Simulation summary

[PBE0-D3(BJ)/SMD//B3LYP-D4] oxidation of the Si–Ge bond in SiH(GeH3)2-GeH3 (a cluster model of SiGe) by aqueous H2O2 in the presence of NH3, +3 explicit H2O, [preassociated etchant] = 1 M, stepwise oxidation (remark: this method missed its lab check; the change with temperature is unreliable; ωB97M-V's barriers for Ge and SiGe are far above those from measured etch rates): log10 of the Eyring rate per bond in s⁻¹ (80 °C, 1 mol/L of preassociated etchant) = 0.5
[DD-PBE0 on HSE06 geometries] bixbyite In2O3 in Ia-3, W on In's site next to a vacancy of In, charge +1, spin 1/2, on the In site with 6 O at a mean 2.18 Å and the In site with 6 O at a mean 2.19 Å, about C1 symmetry, nucleus: W with 6 O at 1.78 to 2.15 Å, part of the defect, 5.44 Å from the atom with the most spin (remark: transition-metal guests' couplings missed their lab check; this charge is never the stable one; the isotropic part lacks core polarization): axial ¹⁸³W hyperfine coupling b (A∥ = a + 2b) = 0.02 MHz
[r²SCAN+rVV10//rev-vdW-DF2] SiH3SiHSiH3 adsorbed on Ru/Si-terminated CsCl-type RuSi(110) precovered with 3.1 PF3 per nm², A = 0.97 nm² (remark: the same calculation in rev-vdW-DF2 missed its lab check on clean surfaces; an adsorbate has partly split; an adsorbed state may be short-lived; a bond is so stretched that an adsorbate may be little more than its pieces): change in adsorption energy from the clean surface (positive if weaker) = 1.20 eV
[PBEsol on HSE06 geometries] θ-alumina, substitutional F on the O site neighboring an O vacancy, charge 0, spin 1/2, on the O site with 3 Al at a mean 1.83 Å and the O site with 3 Al at a mean 1.79 Å, about C1 symmetry, nucleus: Al with 2 O at 1.82 to 1.85 Å and 1 Al at 2.46 Å, with the most spin: quadrupole coupling eQVzz/h of ²⁷Al = 20.6 MHz, net spin on the atom (in its Voronoi cell) = 0.253 electrons
[HSE06] a Si vacancy with added 4 H near the interface of SiO2 on Si0.75Ge0.25(110) strained to Si, 2.9 Å into the Si0.75Ge0.25 from interface 1 (remark: one site in one model; shallow levels aren't counted): stable charge across the gap of Si0.75Ge0.25 = 0.00 e
[optB88-vdW//rev-vdW-DF2] reaction Zr(C2H5)Cl3* → ZrCl3* + C2H5* on Al-terminated D0₂₃-ZrAl3(110) (remark: the same calculation in rev-vdW-DF2 missed its lab check): activation barrier from the adsorbed reactant = 0.63 eV
[ωB97X-D3(BJ)] exchange reaction BBr3(g) + SiH(CH3)3(g) → BHBr2(g) + SiBr(CH3)3(g): activation entropy at 298 K and 1 bar (from separated reactants, singlet path) = -163.9 J/(mol K), zero-point contribution to the activation enthalpy (from separated reactants, singlet path) = 7.6 kJ/mol
[r2SCAN] diamond cubic silicon, Zn at a substitutional site neighboring Cu in an interstitial position, M_tot = 2 μ_B at q = +1, M_tot = 1 μ_B at q = 0 (remark: the spin is unsure; one charge would lose its carrier to a band; depends on the cell's size; this method missed its lab check): transition level above valence band (+1/0) = -0.06 eV, transition level below conduction band (+1/0) = 0.83 eV
[PBEsol on HSE06 geometries] α-quartz silica, substitutional Sn on the Si site neighboring Cu in an interstitial position, charge 0, spin 1/2, about C1 symmetry, nucleus: Cu with 3 O at 1.97 to 2.05 Å, part of the defect, 3.0 Å from the atom with the most spin (remark: transition-metal guests' couplings missed their lab check; this charge is never the stable one): isotropic ⁶³Cu hyperfine coupling a = -26.9 MHz, axial ⁶³Cu hyperfine coupling b (A∥ = a + 2b) = -12.6 MHz
[rev-vdW-DF2] adsorbed cyclo-C(CH3)(SiCl)CHCHCHCH on the Si-terminated (210) surface of HfSi (indexed with b < c < a) (remark: some starts fell apart, so it may be short-lived): net Bader charge on the adsorbate = -0.66 e, work function change on adsorption (one adsorbate per 1.07 nm²) = -0.31 eV, highest harmonic wavenumber of the adsorbate = 3126 cm-1
[r²SCAN+rVV10] polar orthorhombic (Pca21) ZrO2 with Nd on 6.25% of the cation sites and compensating vacancies on 1.56% of the O sites, (001) film at -2% biaxial strain, one quasi-random Zr30Nd2O63 cell: mean Bader charge of Nd = 2.20 e, mean Bader charge of Zr = 2.68 e, mean Bader charge of O = -1.35 e
[r²SCAN+rVV10] pristine mixed-dimer-terminated GaP(001)-2×4, neutral As atom on P's site, surface supercell of 2.36 nm²: Bader charge of the As atom (in the top atomic layer) = -0.61 e, Bader charge of the As atom (in the third atomic layer) = -0.80 e, Bader charge of the As atom (in the fifth atomic layer) = -0.77 e, Bader charge of the As atom (in the seventh atomic layer) = -0.79 e
[harmonic transition-state theory on optB88-vdW//rev-vdW-DF2] CH3C* → CH3* + C* on Ir(100) (remark: the same calculation in rev-vdW-DF2 missed its lab check on barriers): log10 of the forward rate constant in s⁻¹ (200 °C) = -2.5, log10 of the forward rate constant in s⁻¹ (300 °C) = 0.2, log10 of the forward rate constant in s⁻¹ (400 °C) = 2.0, log10 of the backward rate constant in s⁻¹ (300 °C, per site at unit coverages) = 3.9
[HSE06] ordered Hf0.5Zr0.5O2 in Pc, #7, substitutional Ga on the Hf site neighboring an O vacancy, polar orthorhombic phase, Hf and Zr in alternate (001) planes, charge -2, spin 1/2, on the O site with 2 Hf and 1 Zr at a mean 2.11 Å, about C1 symmetry, nucleus: O with 1 Hf at 2.02 Å and 2 Zr at 2.03 to 2.11 Å, 5.68 Å from the atom with the most spin: isotropic ¹⁷O hyperfine coupling a = -11.9 MHz, axial ¹⁷O hyperfine coupling b (A∥ = a + 2b) = -1.37 MHz, quadrupole coupling eQVzz/h of ¹⁷O = -0.93 MHz, field-gradient asymmetry η = 0.77, net spin on the atom (in its Voronoi cell) = 0.021 electrons, net s spin on the atom (in its PAW sphere) = 0.001 electrons
[r2SCAN] amorphous In-Ga-Zn oxide (In:Ga:Zn = 2:3:1), Ga atom (neighbours O at 1.86, 1.87 and 1.87 Å; H at 1.64 Å; nearest metal Ga at 3.01 Å; 1.64 Å from the defect) at interstitial H (charge -1; as H on metal; nearest metals Ga at 1.6 Å, In at 1.9 Å, Ga at 2.9 Å, In at 3.3 Å and Ga at 3.4 Å) (remark: not checked against measurements; a learned potential made the glass; usually not the lowest form at this charge; includes a lasting rearrangement of the glass; without the cell's charged background, about 0.2 eV higher per unit of positive charge; with the core hole its sign may differ): initial-state Ga 1s binding-energy shift (relative to its element's mean in the defect-free film) = 0.29 eV, initial-state Ga 1s binding-energy shift (relative to the same atom without the defect) = 0.45 eV
[r²SCAN on HSE06 geometries] cubic diamond (carbon), Al at a substitutional site neighboring B at a substitutional site, charge +1, spin 1/2, about Cs symmetry, nucleus: C with 4 C at 1.53 to 1.54 Å, 2.37 Å from the atom with the most spin, mean of 2 alike (remark: probably depends on the cell's size): net spin on the atom (in its Voronoi cell) = 0.028 electrons
[ωB97X-D3(BJ)] gas-phase formation of Ta(OH)2I3 and HI from Ta(OH)I4 and H2O by protonolysis: Ta-I distance (reacting bond in the first reactant) = 2.66 Å, Ta-I Mayer bond order (reacting bond in the first reactant) = 1.11, Hirshfeld charge on the Ta in the first reactant = 0.45 e, H-O distance (reacting bond in the second reactant) = 0.96 Å, H-O Mayer bond order (reacting bond in the second reactant) = 1.00
[PBEsol on rescaled r²SCAN geometries] hafnium disilicide (HfSi2) in Cmcm, #63, free-standing (110) slab, 0.83 nm thick,, 14 atomic layers, symmetric Si termination, as-cut d_12 = 0.38 Å to the subsurface Si layer: density of states at the Fermi level = 0.350 states/(eV atom)
[RPBE//rev-vdW-DF2] Al(CH3)3 on the Al/Co-terminated (110) surface of CoAl at an initial CH2CHCH2 coverage of 3.3 nm⁻², A = 0.91 nm² (remark: the same calculation in rev-vdW-DF2 missed its lab check on clean surfaces; an adsorbed state may be short-lived; it may split as it lands): change in adsorption energy from the clean surface (positive if weaker) = 0.96 eV
[HSE06 on r²SCAN+rVV10 geometries] (Mg, Hf)-codoped w-Al0.75Sc0.25N with Mg on 8.33% and Hf on 8.33% of cation sites, σ = 0, Al28Sc12Hf4Mg4N48 SQS (one configuration), lowest path found for P reversal of 48 f.u., no constraint on the path (remark: not checked against measurements): switching barrier = 43.3 meV per formula unit
[harmonic transition-state theory on RPBE//rev-vdW-DF2] C2H2* → 2 CH* on Al-terminated Ni2Al3(10-11): log10 of the forward rate constant in s⁻¹ (200 °C) = -6.9, log10 of the forward rate constant in s⁻¹ (300 °C) = -3.4, log10 of the forward rate constant in s⁻¹ (400 °C) = -0.9, log10 of the backward rate constant in s⁻¹ (300 °C, per site at unit coverages) = -16.4, log10 of the reaction probability per collision from the gas (300 °C) = -0.8
[r2SCAN] cobalt substituted for scandium at the coincidence-site-lattice (CSL) interface of Al3Sc(111) and Ru(0001), solute replacing Sc at its most open site, area per solute 0.87 nm², 3:13 surface unit-cell matching, misorientation 16.1°, Ru ε = 2.7% / 2.7% (remark: not checked against measurements; an idealized interface, with no sites tried inside the Ru): segregation energy from a substitutional site in bulk Al3Sc (negative if bound) = -0.30 eV
[HSE06] wurtzite gallium nitride, substitutional Os on the Ga site, most favourable atomic arrangement for each defect charge (remark: not checked against measurements): change in formation energy at a hydrostatic volume change of -1.5% (charge +2, Fermi level at the valence band top) = 93 meV, change in formation energy at a hydrostatic volume change of +1.5% (charge +2, Fermi level at the valence band top) = -90 meV, change in formation energy at -2% biaxial strain in the (001) plane (charge +2, Fermi level at the valence band top) = 366 meV, change in formation energy at +2% biaxial strain in the (001) plane (charge +2, Fermi level at the valence band top) = -86 meV, change in formation energy at -1% strain under uniaxial stress along [100] in the most favourable orientation (charge +2, Fermi level at the valence band top) = 132 meV, change in formation energy at +1% strain under uniaxial stress along [100] in the most favourable orientation (charge +2, Fermi level at the valence band top) = 5 meV
[r²SCAN on HSE06 geometries] wurtzite aluminum nitride, substitutional Be on the Al site neighboring substitutional Si on the Al site, charge +1, spin 1/2, about Cs symmetry, nucleus: Al with 4 N at 1.89 to 1.90 Å, 2.84 Å from the atom with the most spin: quadrupole coupling eQVzz/h of ²⁷Al = 1.35 MHz, net spin on the atom (in its Voronoi cell) = -0.004 electrons